formula  symmetry  system  theory  remark  result
α-cristobalite SiO2(101) with 4.9 single silanols per nm²  -  reaction O-SiH2Me* + H2O → O-SiHMe(OH)* + H2 (co-reactant's ligand exchange; following O-H* + SiH3Me → O-SiH2Me* + H2; the grafted Si is bonded to one O of the surface), 1.63 nm² cell  HSE06-D3(BJ)//r2SCAN+rVV10  not checked against measurements  reactant adsorption energy (negative if bound) -0.66 eV; energy of the separated products relative to the separated reactants -1.29 eV; relative energy of the adsorbed product state before desorption (separated reactants = 0) -1.37 eV; ΔE_des (gaseous product) 0.09 eV
monoclinic HfO₂  P2₁/c  F interstitial, charge state -1, free-carrier scattering neglected, defect concentration 1 × 10²⁰ cm⁻³, directionally averaged  r2SCAN + T-matrix and Boltzmann transport  this method missed its lab check on dopants that give free carriers; the defect's scattering is probably a little low; the host's anharmonic force constants fit less well than usual  lattice thermal conductivity at room temperature with a boundary scattering length of 20 nm 4.66 W m⁻¹ K⁻¹; lattice thermal conductivity at room temperature with a boundary scattering length of 100 nm 6.82 W m⁻¹ K⁻¹; lattice thermal conductivity at room temperature with a boundary scattering length of 1000 nm 9.25 W m⁻¹ K⁻¹